Simulation summary

GeSbTe<sub>3</sub> [R3m, no. 160], under biaxial strain of +3% in the (0001) plane by rev-vdW-DF2 (remark: doubtful) => strain-induced change in total energy 8.066 meV per atom
BaRuO<sub>3</sub> [P6<sub>3</sub>mc, no. 186], under biaxial strain of -1.5% in the (10-10) plane by PET-MAD-S 1.6 (machine-learned potential) => strain-induced change in total energy 4.360 meV per atom, average in-plane stress (tensile positive) -3.013 GPa
Ti<sub>4</sub>CoNiAl<sub>5</sub> [Pm, no. 6], (010) biaxial strain, ε<sub>∥</sub> = -3%, ε<sub>⊥</sub> = 0 by EAM (force field) (remark: doubtful: it relaxed to a cell whose proportions differ from the given one's by over 8%) => strain-induced change in total energy 14.80 meV per atom, average in-plane stress (tensile positive) -5.450 GPa
Mg6SnSiNF [F-43m], -1.6% uniaxial strain along [111] by DFT (r2SCAN) => strain-induced change in total energy 1.585 meV per atom, axial stress under uniaxial loading (tensile positive) -1.971 GPa
MnFe<sub>2</sub>Si [Fm-3m, no. 225], under biaxial strain of -1.5% in the (001) plane by MS-B86bl (remark: doubtful: the reference from which the result counts may be unsound) => strain-induced change in total energy -8.755 meV per atom
4H-Ge [P63/mmc], +1% uniaxial strain along [0001] by DFT (r2SCAN) => strain-induced change in total energy 0.989 meV per atom, axial stress under uniaxial loading (tensile positive) 1.581 GPa
Ti<sub>3</sub>SnO<sub>8</sub> [P2, no. 3], uniaxially strained by -0.75% along [100] by PET-OMat-S (machine-learned potential) => strain-induced change in total energy 0.360 meV per atom, axial stress under uniaxial loading (tensile positive) -1.373 GPa
Ge<sub>7</sub>Si [Cm, no. 8], uniaxially strained by +2.25% along [100] by GFN1-xTB (tight binding) => strain-induced change in total energy 3.663 meV per atom, axial stress under uniaxial loading (tensile positive) 2.104 GPa
HfFe<sub>2</sub>Pd<sub>9</sub> [P4/mmm, no. 123], under biaxial strain of +2% in the (110) plane by PET-OMat-S (machine-learned potential) => strain-induced change in total energy 10.88 meV per atom, average in-plane stress (tensile positive) 5.585 GPa
Sr<sub>2</sub>GeO<sub>4</sub> [Fddd, no. 70], uniaxially strained by +0.8% along [100] by rigid-ion Morse (force field) => strain-induced change in total energy 0.295 meV per atom, axial stress under uniaxial loading (tensile positive) 0.715 GPa
Ce3Ni2B2N3 [I4/mmm], -0.5% biaxial strain in the (001) plane by PET-OMat-S (machine-learned potential) => strain-induced change in total energy 0.598 meV per atom, average in-plane stress (tensile positive) -1.501 GPa
LiCa<sub>2</sub>AgCl<sub>6</sub> [R3, no. 146], under biaxial strain of +2% in the (0001) plane by DFT (PBEsol) => strain-induced change in total energy 1.933 meV per atom, average in-plane stress (tensile positive) 0.829 GPa
C<sub>4</sub>H<sub>10</sub>N<sub>4</sub>O<sub>2</sub> [P2<sub>1</sub>/c, no. 14], applied [010]–[001] shear of +5.4% by PET-MAD-S 1.6+D3(BJ) (machine-learned potential) => strain-induced change in total energy 0.594 meV per atom, shear stress 0.465 GPa
InCuTiCl<sub>6</sub> [P312, no. 149], (0001) biaxial strain, ε<sub>∥</sub> = +1.5%, ε<sub>⊥</sub> = 0 by DFT (PBEsol) => strain-induced change in total energy 1.807 meV per atom, average in-plane stress (tensile positive) 0.916 GPa
ScU<sub>3</sub>Cu<sub>8</sub>Si<sub>8</sub> [I4mm, no. 107], under biaxial strain of +1.5% in the (001) plane by MACE-MPA-0 (machine-learned potential) => strain-induced change in total energy 2.693 meV per atom, average in-plane stress (tensile positive) 1.814 GPa
zircon LuVO<sub>4</sub>, uniaxially strained by -0.5% along [110] by DFT (PBEsol) => strain-induced change in total energy 0.098 meV per atom, axial stress under uniaxial loading (tensile positive) -0.375 GPa